First-principles data

With ωB97M-V/SMD//B3LYP-D4, we obtain for TS2 for Ge–O bond cleavage in Ge(OH)<sub>3</sub>-OGeH<sub>3</sub> (GeO<sub>2</sub> cluster model) by aqueous OH⁻ (3 further explicit waters, etchant at 1 mol/L, associative path; at this point: Ge-O breaks) a Wiberg bond index of the Ge–O bond to the leaving group of 0.13, an IAO net charge q(Ge) of the central atom of 1.74 e and an IAO atomic charge on the departing O atom of -0.97 e.
With ωB97M-V/SMD//B3LYP-D4, we obtain for the first intermediate in the aqueous cleavage of the Ge-O bond of Ge(OH)3-OSi(OH)3 (a cluster model of SiGe's oxide) by H2O2 (keeping its O-O bond) (3 further explicit waters, etchant at 1 mol/L, associative path; at this point: adduct) a Wiberg bond index of the Ge–O bond to the leaving group of 0.63, an IAO net charge q(Ge) of the central atom of 1.73 e and an IAO atomic charge on the departing O atom of -0.99 e.
Calculations on the second transition state (TS2) in the mechanism by which H<sub>3</sub>PO<sub>4</sub> cleaves the Ge–O bond of GeCl<sub>3</sub>-OGeH<sub>3</sub> (a cluster representing GeO<sub>2</sub>) in water (3 further explicit waters, etchant at 1 mol/L, associative path; at this point: 2 H transfers) with ωB97M-V/SMD//B3LYP-D4 yield a Wiberg bond index of the Ge–O bond to the leaving group of 0.65, an IAO net charge q(Ge) of the central atom of 1.28 e and an IAO atomic charge on the departing O atom of -0.80 e.
With ωB97M-V/SMD//B3LYP-D4, we obtain for the initial intermediate in aqueous-phase Ge–O bond breaking by H<sub>3</sub>PO<sub>4</sub> in the Ge(OH)F<sub>2</sub>–OGe(OH)<sub>3</sub> cluster model of GeO<sub>2</sub> (3 further explicit waters, etchant at 1 mol/L, associative path; at this point: adduct) a Wiberg bond index of the Ge–O bond to the leaving group of 0.72, an IAO net charge q(Ge) of the central atom of 1.83 e and an IAO atomic charge on the departing O atom of -0.93 e.
With ωB97M-V/SMD//B3LYP-D4, we obtain for the fifth intermediate in the aqueous cleavage of the Ge-O bond of Ge(OH)2F-OGe(OH)3 (a cluster model of GeO2) by HF (3 further explicit waters, etchant at 1 mol/L, associative path; at this point: adduct) a Wiberg bond index of the Ge–O bond to the leaving group of 0.36, an IAO net charge q(Ge) of the central atom of 1.78 e and an IAO atomic charge on the departing O atom of -0.79 e.
Calculations on intermediate 1 in the scission of the Ge-O bond of GeO<sub>2</sub> (cluster model Ge(OH)<sub>2</sub>F-OGe(OH)<sub>3</sub>) by the HF<sub>2</sub>⁻ anion in an aqueous medium (3 further explicit waters, etchant at 1 mol/L, associative path; at this point: adduct) with ωB97M-V/SMD//B3LYP-D4 yield a Wiberg bond index of the Ge–O bond to the leaving group of 0.67, an IAO net charge q(Ge) of the central atom of 1.80 e and an IAO atomic charge on the departing O atom of -0.92 e.
Calculations on the first intermediate in the aqueous cleavage of the Ge-O bond of Ge(OH)3-OSiH3 (a cluster model of SiGe's oxide) by HCl (3 further explicit waters, etchant at 1 mol/L, its parts already together, associative path; at this point: adduct) with ωB97M-V/SMD//B3LYP-D4 yield a Wiberg bond index of the Ge–O bond to the leaving group of 0.57, an IAO net charge q(Ge) of the central atom of 1.63 e, an IAO atomic charge on the departing O atom of -0.96 e and a Wiberg bond index (WBI) for the new Ge-Cl bond of 0.49.
With ωB97M-V/SMD//B3LYP-D4, we obtain for the third intermediate in the aqueous cleavage of the Ge-O bond of Ge(OH)3-OGe(OH)3 (a cluster model of GeO2) by NH3 (3 further explicit waters, etchant at 1 mol/L, associative path; at this point: adduct) a Wiberg bond index of the Ge–O bond to the leaving group of 0.25, an IAO net charge q(Ge) of the central atom of 1.67 e, an IAO atomic charge on the departing O atom of -0.81 e and a Wiberg bond index (WBI) for the new Ge-N bond of 0.46.
Calculations on the second intermediate in the aqueous cleavage of the Ge-O bond of Ge(OH)2F-OSiH3 (a cluster model of SiGe's oxide) by water (3 further explicit waters, in pure water, associative path; at this point: adduct) with ωB97M-V/SMD//B3LYP-D4 yield a Wiberg bond index of the Ge–O bond to the leaving group of 0.54, an IAO net charge q(Ge) of the central atom of 1.76 e and an IAO atomic charge on the departing O atom of -0.97 e.
With ωB97M-V/SMD//B3LYP-D4, we obtain for intermediate 1 in the scission of the Ge-O bond of GeO<sub>2</sub> (cluster model Ge(OH)<sub>3</sub>-OGe(OH)<sub>3</sub>) by the H<sub>2</sub>PO<sub>4</sub>⁻ anion in an aqueous medium (3 further explicit waters, etchant at 1 mol/L, associative path; at this point: adduct) a Wiberg bond index of the Ge–O bond to the leaving group of 0.69, an IAO net charge q(Ge) of the central atom of 1.73 e and an IAO atomic charge on the departing O atom of -0.95 e.
Calculations on the first transition state in the aqueous cleavage of the Ge-O bond of Ge(OH)2F-OSiH3 (a cluster model of SiGe's oxide) by HCl (3 further explicit waters, etchant at 1 mol/L, its parts already together, associative path; at this point: Ge-Cl forms) with ωB97M-V/SMD//B3LYP-D4 yield a Wiberg bond index of the Ge–O bond to the leaving group of 0.79, an IAO net charge q(Ge) of the central atom of 1.84 e, an IAO atomic charge on the departing O atom of -0.96 e and a Wiberg bond order (WBO) of the forming germanium–chlorine bond of 0.08.
With ωB97M-V/SMD//B3LYP-D4, we obtain for the first intermediate in the aqueous cleavage of the Ge-O bond of Ge(OH)3-OH by F⁻ (3 further explicit waters, etchant at 1 mol/L, associative path; at this point: adduct) a Wiberg bond index of the Ge–O bond to the leaving group of 0.60, an IAO net charge q(Ge) of the central atom of 1.75 e, an IAO atomic charge on the departing O atom of -0.88 e and a Wiberg bond index (WBI) for the new Ge-F bond of 0.45.
Calculations on the third transition state in the aqueous cleavage of the Ge-O bond of Ge(OH)F2-OGe(OH)3 (a cluster model of GeO2) by HF2⁻ (3 further explicit waters, etchant at 1 mol/L, associative path; at this point: H transfer) with ωB97M-V/SMD//B3LYP-D4 yield a Wiberg bond index of the Ge–O bond to the leaving group of 0.46, an IAO net charge q(Ge) of the central atom of 1.82 e and an IAO atomic charge on the departing O atom of -0.86 e.
With ωB97M-V/SMD//B3LYP-D4, we obtain for IM2 (aqueous Ge–O cleavage by HF<sub>2</sub>⁻, GeCl<sub>3</sub>-OGeH<sub>3</sub> cluster model of GeO<sub>2</sub>) (3 further explicit waters, etchant at 1 mol/L, associative path; at this point: adduct) a Wiberg bond index of the Ge–O bond to the leaving group of 0.57, an IAO net charge q(Ge) of the central atom of 1.32 e, an IAO atomic charge on the departing O atom of -0.86 e and a Wiberg bond index (WBI) for the new Ge-F bond of 0.46.
With ωB97M-V/SMD//B3LYP-D4, we obtain for the first TS on the Ge–O cleavage pathway for attack of HF together with H<sub>3</sub>O⁺ on the GeO<sub>2</sub> model cluster Ge(OH)<sub>3</sub>-OGeH<sub>3</sub> in water (3 further explicit waters, etchant at 1 mol/L, its parts already together, associative path; at this point: Ge-F forms and 2 H transfers) a Wiberg bond index of the Ge–O bond to the leaving group of 0.75, an IAO net charge q(Ge) of the central atom of 1.76 e, an IAO atomic charge on the departing O atom of -0.91 e and a Wiberg bond order (WBO) of the forming germanium–fluorine bond of 0.17.
Calculations on the intermediate in the aqueous cleavage of the Ge-O bond of GeH2(SiH3)-OH (a cluster model of SiGe) by HF with H3O⁺ (3 further explicit waters, etchant at 1 mol/L, its parts already together, associative path; at this point: adduct) with ωB97M-V/SMD//B3LYP-D4 yield a Wiberg bond index of the Ge–O bond to the leaving group of 0.20, an IAO net charge q(Ge) of the central atom of 0.68 e, an IAO atomic charge on the departing O atom of -0.74 e and a Wiberg bond index (WBI) for the new Ge-F bond of 0.46.
With ωB97M-V/SMD//B3LYP-D4, we obtain for the initial intermediate in aqueous-phase Ge–O bond breaking by HCl in the Ge(OH)F<sub>2</sub>–OGe(OH)<sub>3</sub> cluster model of GeO<sub>2</sub> (3 further explicit waters, etchant at 1 mol/L, its parts already together, associative path; at this point: adduct) a Wiberg bond index of the Ge–O bond to the leaving group of 0.70, an IAO net charge q(Ge) of the central atom of 1.65 e, an IAO atomic charge on the departing O atom of -0.92 e and a Wiberg bond index (WBI) for the new Ge-Cl bond of 0.83.
Calculations on the first transition state in the aqueous cleavage of the Ge-O bond of Ge(OH)3-OSiH3 (a cluster model of SiGe's oxide) by F⁻ (3 further explicit waters, etchant at 1 mol/L, associative path; at this point: Ge-F forms) with ωB97M-V/SMD//B3LYP-D4 yield a Wiberg bond index of the Ge–O bond to the leaving group of 0.68, an IAO net charge q(Ge) of the central atom of 1.74 e, an IAO atomic charge on the departing O atom of -1.00 e and a Wiberg bond order (WBO) of the forming germanium–fluorine bond of 0.15.
With ωB97M-V/SMD//B3LYP-D4, we obtain for the first transition state (TS1) for OH⁻ attack on GeCl(OH)<sub>2</sub>-OGeH<sub>3</sub> (a cluster representing GeO<sub>2</sub>) leading to Ge–O bond rupture in water (3 further explicit waters, etchant at 1 mol/L, associative path; at this point: Ge-O forms and 2 H transfers) a Wiberg bond index of the Ge–O bond to the leaving group of 0.72, an IAO net charge q(Ge) of the central atom of 1.58 e, an IAO atomic charge on the departing O atom of -0.92 e and a Wiberg bond order (WBO) of the forming germanium–oxygen bond of 0.36.
Calculations on the second transition state in the aqueous cleavage of the Ge-O bond of GeH(GeH3)2-OH (a cluster model of germanium) by F⁻ (3 further explicit waters, etchant at 1 mol/L, associative path; at this point: H transfer) with ωB97M-V/SMD//B3LYP-D4 yield a Wiberg bond index of the Ge–O bond to the leaving group of 0.29, an IAO net charge q(Ge) of the central atom of 0.61 e and an IAO atomic charge on the departing O atom of -0.81 e.
With ωB97M-V/SMD//B3LYP-D4, we obtain for the third intermediate in the aqueous cleavage of the Ge-O bond of Ge(OH)2F-OSiH3 (a cluster model of SiGe's oxide) by HF with H3O⁺ (3 further explicit waters, etchant at 1 mol/L, its parts already together, associative path; at this point: adduct) a Wiberg bond index of the Ge–O bond to the leaving group of 0.67, an IAO net charge q(Ge) of the central atom of 1.80 e and an IAO atomic charge on the departing O atom of -0.99 e.
With ωB97M-V/SMD//B3LYP-D4, we obtain for the first transition state for Ge–O bond cleavage in GeCl<sub>2</sub>(OH)-OGeH<sub>3</sub> (GeO<sub>2</sub> cluster model) by HCl in water (3 further explicit waters, etchant at 1 mol/L, its parts already together, associative path; at this point: Ge-Cl forms) a Wiberg bond index of the Ge–O bond to the leaving group of 0.76, an IAO net charge q(Ge) of the central atom of 1.36 e, an IAO atomic charge on the departing O atom of -0.89 e and a Wiberg bond order (WBO) of the forming germanium–chlorine bond of 0.27.
Calculations on the first intermediate in the aqueous cleavage of the Ge-O bond of Ge(OH)2F-OGe(OH)3 (a cluster model of GeO2) by HF (3 further explicit waters, etchant at 1 mol/L, associative path; at this point: adduct) with ωB97M-V/SMD//B3LYP-D4 yield a Wiberg bond index of the Ge–O bond to the leaving group of 0.69, an IAO net charge q(Ge) of the central atom of 1.80 e and an IAO atomic charge on the departing O atom of -0.94 e.
With ωB97M-V/SMD//B3LYP-D4, we obtain for the second intermediate in the aqueous cleavage of the Ge-O bond of Ge(OH)F2-OGe(OH)3 (a cluster model of GeO2) by H3PO4 (3 further explicit waters, etchant at 1 mol/L, associative path; at this point: adduct) a Wiberg bond index of the Ge–O bond to the leaving group of 0.62, an IAO net charge q(Ge) of the central atom of 1.78 e and an IAO atomic charge on the departing O atom of -0.94 e.